DFT results

Calculations on a neutral He interstitial in TiNbAlC (P-6m2) (32-atom cell, from the pure elements) with PBEsol yield a defect formation energy of 3.0 eV. Calculations on the neutral Zn vacancy (V_Zn) in Zn4TeSe3 (#215) (vs. pure elements, 32 atoms/cell) with PET-OMat-S (machine-learned potential) yield a defect formation energy of 2.6 eV. With rSCAN, we obtain for neutral antisite Sb on the Au sublattice (Sb_Au) in In2AuSb2 (#2) (vs. pure elements, 30 atoms/cell) (remark: doubtful: it includes the strain energy of another functional's geometry) a defect formation energy of 1.3 eV. With LDA, we obtain for neutral antisite In on the P sublattice (In_P) in cubic indium phosphide (#216) (In-rich limit, 32-atom supercell) (remark: doubtful: it includes the strain energy of another functional's geometry) a defect formation energy of 1.9 eV. With PBE, we obtain for the neutral Ge vacancy (V_Ge) (site 1 of 2) in Ge5SiN8 (#82) (vs. pure elements, 28 atoms/cell) a defect formation energy of 7.6 eV. With r²SCAN, we obtain for the neutral Si vacancy (V_Si) in SnGeSi2O8 (#65) (vs. pure elements, 24 atoms/cell) a defect formation energy of 14.4 eV. With PET-OMat-S+D3(BJ) (machine-learned potential), we obtain for the neutral Se vacancy (V_Se) (site 1 of 3) in Ga2In2Se3Te (#156) (vs. pure elements, 32 atoms/cell) a defect formation energy of 2.2 eV. Calculations on a neutral Cu-on-Ga antisite in theta-CuGa2 (P4/mmm) (24-atom cell, Cu-rich) with r²SCAN yield a defect formation energy of 0.1 eV. Calculations on the neutral In vacancy (V_In) in InSc2YN4 (#119) ((001) biaxial strain ε = -0.75%, 40-atom cell, relative to the pure elements) with PET-OMat-S (machine-learned potential) yield a defect formation energy of 3.6 eV. With SCAN, we obtain for a neutral Sc interstitial (Sc_i) in Al2GaScN4 (#8) (vs. pure elements, 32 atoms/cell) (remark: doubtful: it includes the strain energy of another functional's geometry) a defect formation energy of 4.3 eV. With PBEsol, we obtain for the neutral Ag vacancy (V_Ag) (site 2 of 2) in AgNaCl2 (#10) (vs. pure elements, 24 atoms/cell) (remark: doubtful: it includes the strain energy of another functional's geometry) a defect formation energy of 0.6 eV. With PBE, we obtain for the neutral O vacancy (V_O) (site 2 of 4) in orthorhombic lanthanum tantalate (vs. pure elements, 24 atoms/cell) (remark: doubtful: it includes the strain energy of another functional's geometry) a defect formation energy of 6.3 eV. Calculations on the neutral O vacancy (V_O) (site 1 of 4) in yttrium niobate (YNbO4) (#4) (vs. pure elements, 24 atoms/cell) with PBE yield a defect formation energy of 5.2 eV. Calculations on a neutral Au vacancy in Mg6AuAg (P4/mmm) (32-atom cell, from the pure elements) with PBEsol yield a defect formation energy of 2.1 eV. With PET-OMat-S+D3(BJ) (machine-learned potential), we obtain for the neutral Se vacancy (V_Se) (site 4 of 4) in ZnCd4Se4Te (#8) (vs. pure elements, 30 atoms/cell) a defect formation energy of 2.8 eV. Calculations on neutral antisite Ge on the In sublattice (Ge_In) in a sheet of GeIn2Te4 (vs. pure elements, 28 atoms/cell) with PBEsol yield a defect formation energy of 0.4 eV. Calculations on a neutral Li interstitial defect (Li_i) in K2BrCl (#123) (vs. pure elements, 32 atoms/cell) with WC (remark: doubtful) yield a defect formation energy of 1.7 eV. With PBEsol, we obtain for a neutral Zr interstitial (Zr_i) in HZO (HfZrO4) (#115) (vs. pure elements, 24 atoms/cell) (remark: doubtful) a defect formation energy of 2.9 eV. Calculations on the neutral Ti vacancy (V_Ti) (site 3 of 3) in Ti3NbSi4 (#47) (vs. pure elements, 32 atoms/cell) with PBE yield a defect formation energy of 1.9 eV. With PBE, we obtain for the neutral N vacancy (V_N) (site 1 of 6) in GaInN2 (#156) (vs. pure elements, 36 atoms/cell) a defect formation energy of 2.2 eV. Calculations on the neutral Bi vacancy (V_Bi) in bismuth oxysulfide (Bi2O2S) (#69) (vs. pure elements, 25 atoms/cell) with PBEsol yield a defect formation energy of 4.9 eV. With r²SCAN, we obtain for a neutral H interstitial in Pd2Si (P31m) (27-atom cell, Si-rich) (remark: doubtful: it includes the strain energy of another functional's geometry) a defect formation energy of 0.9 eV. With LDA, we obtain for the neutral O vacancy (V_O) (site 4 of 8) in Al3GaZn2O8 (#8) (vs. pure elements, 28 atoms/cell) a defect formation energy of 4.1 eV. Calculations on the neutral Al vacancy (V_Al) (site 5 of 6) in Al2PAs (#156) (vs. pure elements, 48 atoms/cell) with r²SCAN yield a defect formation energy of 5.1 eV.